Calculations on tetragonal FrRbTl$_{2}$Cl$_{8}$ in I-4 with DFT-r2SCAN yield a r2SCAN band gap before spin-orbit correction of 2.95 eV.